Simulation summary

Q: What does r2SCAN meta-GGA give for Zn3Al2S6 (R3, #146)?
A: The a-axis length is 6.555 Å, the unit cell dimension c is 18.34 Å, the density is 3.230 g/cc and the average nearest-neighbour interatomic distance is 2.262 Å.

Q: What does LDA+U give for a free-standing 2D crystal of MnCl2?
A: The total magnetic moment per atom is 1.67 μB/atom.

Task: estimate the MACE-MPA-0 (machine-learned potential) result for TaHfMoC3 (P3m1, #156).
Answer: V/N 11.3 Å^3/atom

Task: estimate the bond-order (force field) result for ordered CdSe0.2Te0.8 (R3m, #160).
Answer: G_VRH 16.80 GPa, Hill Young's modulus EH 44.11 GPa, single-crystal elastic constant C11 64.00 GPa, single-crystal elastic constant C12 28.72 GPa, single-crystal elastic constant C13 25.39 GPa and single-crystal elastic constant C33 66.90 GPa

Q: What does GGA-PBEsol give for ZrRuSi (P-62m, #189) (under 3 GPa pressure)?
A: The mean density of states in a window of roughly ±0.2 eV centred on EF is 0.436 states/eV per atom.

Task: estimate the WC result for GaAl5P3As3 (P3m1, #156) (under 1 GPa pressure).
Answer: calculated minimum direct energy gap 1.518 eV

Task: estimate the LDA+SOC result for TaZrCN (P3m1, #156) (-1.2% axial strain in the [1-100] direction).
Answer: mean density of states in a window of roughly ±0.2 eV centred on EF 0.687 states/eV per atom and Fermi-surface average of vF 3.021 10⁵ m/s

Q: What does AM05 give for ordered PtGe0.5Si0.5 (P4/mmm, #123)?
A: The mean density of states in a window of roughly ±0.2 eV centred on EF is 0.483 states/eV per atom and the Fermi-surface average of vF is 6.356 10⁵ m/s.